DFT results

Task: estimate the harmonic transition-state theory on r2SCAN+rVV10//rev-vdW-DF2 result for the reaction Ir(cod)(Cp)* → Ir(cyclo[CCH2CH2CHCHCH2CH2CH])(Cp)* + H* on Ir(211) precovered with 7.7 CO per nm² (1.82 nm² cell, cod: 1,5-cyclooctadiene) (remark: the same calculation in rev-vdW-DF2 missed its lab check on clean surfaces' barriers; any barrier to entering the layer is left out; may be too fast, as any rise to the separated fragments isn't counted).
Answer: decadic logarithm of the reactive sticking coefficient at 300 °C in the absence of blocking by the layer 0.0